Crystal, Symmetry, Method, Result
triclinic CeTi2O5, P-1, r²SCAN+U, effective mass of electrons along the crystallographic a axis 1.8 m_0; electron effective mass along b 6.9 m_0
monoclinic CaLaFeCrO6, Pc, r²SCAN+U, electron effective mass me* at 11° from c 9.5 m_0; electron effective mass along b 22 m_0; conduction-band effective mass 11° off the bc-plane normal 34 m_0
tetragonal BaPbBr2F2, P4mm, r²SCAN, me* (∥ ab) 0.55 m_0; electron mass parallel to the c-axis 0.31 m_0
triclinic CuTiPSe5, P-1, r²SCAN+rVV10, effective mass of electrons along the crystallographic a axis 0.62 m_0; effective electron mass at 12° to the b* axis 2.5 m_0
trigonal Ba3Hf2ZrO9, P-3m1, r²SCAN, me* (∥ ab) 0.54 m_0; electron mass parallel to the c-axis 0.55 m_0
monoclinic RbTl2InCl4, P2/m, r²SCAN+rVV10, conduction-band effective mass along the [101] axis 0.30 m_0; electron effective mass along b 0.32 m_0; conduction-band effective mass along the [10−1] axis 1.1 m_0
C12H16Cl4N2Pd, C2/m, r²SCAN+rVV10, electron effective mass me* at 6° from c 4.8 m_0; electron effective mass along b 6.0 m_0
trigonal Cs3TlMo2O8, P-3m1, r²SCAN, me* (∥ ab) 2.9 m_0; electron mass parallel to the c-axis 6.8 m_0